{"compound": "As4Ca4GaLi", "space_group": "Cm, No. 8", "system": "+2.4% uniaxial strain along [001]", "method": "PET-OMat-S (machine-learned potential)", "volume per atom [A^3/atom]": 25}